According to r2SCAN+rVV10, Bi(HSeO3)(SeO3) (space group Cc, no. 9) has a single-particle level of the hole polaron measured from the VBM of 1.74 eV and a hole self-trapping energy of 0.57 eV.

According to r2SCAN meta-GGA, SrCaBiTaO6 (space group P21) has a single-particle level of the hole polaron measured from the VBM of 1.32 eV and a hole self-trapping energy of 0.47 eV.

At the r2SCAN meta-GGA level, Bi2W2O9 (space group Pbcn, no. 60) shows a single-particle level of the hole polaron measured from the VBM of 1.06 eV and a hole self-trapping energy of 0.37 eV.

According to r2SCAN meta-GGA, LiSc12(NH)(NH2)5F30 (space group P1, no. 1) has a single-particle level of the hole polaron measured from the VBM of 3.11 eV and a hole self-trapping energy of 1.59 eV.

At the r2SCAN meta-GGA level, ordered Hf0.5Ti0.5O2 (space group Pca2_1, no. 29) shows a single-particle level of the hole polaron measured from the VBM of 1.64 eV and a hole self-trapping energy of 0.61 eV.

According to r2SCAN+rVV10, Cs2NaBiBr6 (space group Fm-3m) has a single-particle level of the hole polaron measured from the VBM of 2.04 eV and a hole self-trapping energy of 0.49 eV.

At the r2SCAN+rVV10 level, Mg2S2Cl3 (space group P-1, no. 2) shows a single-particle level of the hole polaron measured from the VBM of 1.64 eV and a hole self-trapping energy of 0.87 eV.

According to r2SCAN+rVV10, Sr2Ca3V3O13 (space group P1, no. 1) has a single-particle level of the hole polaron measured from the VBM of 2.34 eV and a hole self-trapping energy of 1.26 eV.

At the r2SCAN meta-GGA level, orthorhombic lutetium tungstate shows a single-particle level of the hole polaron measured from the VBM of 1.61 eV, a hole self-trapping energy of 0.62 eV and a depth of the self-trapped hole level on O of 1.61 eV.

According to r2SCAN+rVV10, Na2MgI2Br2 (space group Cmmm) has a single-particle level of the hole polaron measured from the VBM of 1.51 eV and a hole self-trapping energy of 0.53 eV.

According to r2SCAN meta-GGA, ordered Mg0.5Zn0.5Al2O4 (space group R3m, no. 160) has a single-particle level of the hole polaron measured from the VBM of 1.29 eV and a hole self-trapping energy of 0.49 eV.

At the r2SCAN+rVV10 level, (CO2)(SO2F2) (space group Cmm2) shows a single-particle level of the hole polaron measured from the VBM of 0.37 eV and a hole self-trapping energy of 0.10 eV.

At the r2SCAN+rVV10 level, Te4O9 (space group R-3, no. 148) shows a single-particle level of the hole polaron measured from the VBM of 1.12 eV and a hole self-trapping energy of 0.37 eV.

According to r2SCAN+rVV10, KHTe2O6F2 (space group P1, no. 1) has a single-particle level of the hole polaron measured from the VBM of 2.34 eV and a hole self-trapping energy of 1.15 eV.

At the r2SCAN meta-GGA level, Na4Ga3Ge3O12(OH) (space group Cc) shows a single-particle level of the hole polaron measured from the VBM of 3.05 eV and a hole self-trapping energy of 1.54 eV.

At the r2SCAN meta-GGA level, K15Ga7Al8O27(NH)(OH)F3 (space group P1, no. 1) shows a single-particle level of the hole polaron measured from the VBM of 2.35 eV and a hole self-trapping energy of 1.17 eV.

According to r2SCAN+rVV10, ordered Cs0.5K0.5InF3 (space group Pmn2_1, no. 31) has a single-particle level of the hole polaron measured from the VBM of 3.21 eV and a hole self-trapping energy of 1.49 eV.

At the r2SCAN meta-GGA level, MgMo2O7 (magnesium dimolybdate) (space group P2_1/c, no. 14) shows a single-particle level of the hole polaron measured from the VBM of 2.14 eV and a hole self-trapping energy of 0.77 eV.

According to r2SCAN meta-GGA, Na3Ge3TaSi2O14 (space group P1) has a single-particle level of the hole polaron measured from the VBM of 2.58 eV and a hole self-trapping energy of 1.04 eV.

According to r2SCAN meta-GGA, Sc2Zr5O13 (space group R3, no. 146) has a single-particle level of the hole polaron measured from the VBM of 1.84 eV and a hole self-trapping energy of 0.66 eV.

According to r2SCAN meta-GGA, CaSn3F12 (space group P2_1, no. 4) has a single-particle level of the hole polaron measured from the VBM of 3.08 eV and a hole self-trapping energy of 1.54 eV.

According to r2SCAN meta-GGA, Na6LiAl3Ge2O12 (space group Pc, no. 7) has a single-particle level of the hole polaron measured from the VBM of 2.28 eV and a hole self-trapping energy of 1.11 eV.

At the r2SCAN meta-GGA level, L-LiTa3O8 shows a single-particle level of the hole polaron measured from the VBM of 2.17 eV and a hole self-trapping energy of 0.77 eV.

According to r2SCAN meta-GGA, Nb4O9(O2) (space group P1) has a single-particle level of the hole polaron measured from the VBM of 2.15 eV and a hole self-trapping energy of 1.25 eV.

At the r2SCAN meta-GGA level, Na2Sr3(O2)4 (space group C2/m, no. 12) shows a single-particle level of the hole polaron measured from the VBM of 2.60 eV and a hole self-trapping energy of 1.08 eV.